Simulation summary

Within PBEsol, MgLuPt2Al2 (space group P-3m1, No. 164) is found to have a bulk modulus of 117 GPa.
Within PET-OMAD-S (machine-learned potential), Ta3Mn (space group P4/mmm, No. 123) is found to have a bulk modulus of 202 GPa.
Within PET-OMAD-S (machine-learned potential), CuGePS (space group R3m) is found to have a bulk modulus of 85 GPa.
hR24-WB3 was studied in HSE06, where its bulk modulus equals 309 GPa.
Within MACE-MPA-0 (machine-learned potential), PtAg2Cu4 (space group I4/mmm, No. 139) is found to have a bulk modulus of 111 GPa.
LaZr3 (space group P4/mmm, No. 123) was studied in PET-OMat-S (machine-learned potential), where its bulk modulus equals 58 GPa.
ordered Ga0.2Sc0.2Al0.6N (space group P1, No. 1) was studied in PBEsol, where its bulk modulus equals 184 GPa.
Within PET-MAD-S 1.6 (machine-learned potential), Ca3PdAg2 (space group P4/mmm, No. 123) is found to have a bulk modulus of 48 GPa.
Within PET-MAD-S 1.6 (machine-learned potential), Ag2CdSnS3Se (space group Cm) is found to have a bulk modulus of 51 GPa.
Sn5Te (space group C2/m, No. 12) was studied in PBEsol, where its bulk modulus equals 55 GPa.
Within GAM, In5P2AsSb2 (space group I-4m2) is found to have a bulk modulus of 40 GPa.
NaGaS2 (space group I4/mcm, No. 140) was studied in HSE06, where its bulk modulus equals 33 GPa.